DFT results

PBEsol predicts that the (100) surface of Pt₂Th (space group #139) (8.3 Å film) has a surface energy γ of 1.80 J m⁻².